First-principles data

compound & system & theory & HOMO energy referenced to vacuum at the atom-bearing face [eV] & lowest unoccupied eigenvalue aligned to the electrostatic vacuum potential on the atom's side [eV] \\
\hline
single Cu atom on Te-deficient freestanding monolayer 1H-MoTe2, one Te atom removed from the top surface & as adsorbed, incident from above, supercell with 62 atoms in the sheet & HSE06+rVV10 on r²SCAN+rVV10 geometries & -5.12 & -4.16 \\
one Ni atom on free-standing monolayer h-BN with a six-atom hole (one ring) whose 6 rim atoms each carry one H & where it lands, in a periodic sheet of 72 atoms & HSE06+rVV10 on r²SCAN+rVV10 geometries & -5.52 & -1.69 \\
one Pt atom on free-standing pristine monolayer h-BN & where it lands, in a periodic sheet of 72 atoms & HSE06+rVV10 on r²SCAN+rVV10 geometries & -5.75 & -2.87 \\
single Ir atom on freestanding 1H-phase WS2 monolayer with both S atoms removed from each of two neighbouring columns & relaxed adsorbed position, 77 atoms per periodic cell of the sheet & r²SCAN+rVV10 & -5.37 & -4.97 \\
one Zr atom on free-standing monolayer h-BN with a four-atom hole (one N and its three neighbours) whose 6 rim atoms are replaced by O & where it lands, in a periodic sheet of 68 atoms & r²SCAN+rVV10 & -2.03 & -1.62 \\
one aluminum atom on an unsupported GaSe monolayer with one selenium vacancy on the upper side & as adsorbed, incident from above, supercell with 63 atoms in the sheet & r²SCAN+rVV10 & -5.36 & -4.38 \\
isolated Fe atom on a suspended pristine 1T-HfSe2 monolayer & relaxed adsorbed position, 48 atoms per periodic cell of the sheet & r²SCAN+rVV10 & -5.56 & -4.78 \\
Bi adatom on free-standing 1H-MoSe2 monolayer with a MoSe_3 vacancy cut from the upper face, one Mo removed with three of its Se neighbours & as adsorbed, incident from above, supercell with 77 atoms in the sheet & HSE06+rVV10 on r²SCAN+rVV10 geometries & -5.44 & -4.53 \\